Computed values

| Crystal | Symmetry | Functional | Calculated smallest direct gap [eV] |
|---|---|---|---|
| ScAl2N3 | P3m1 | PBEsol0 | 4.928 |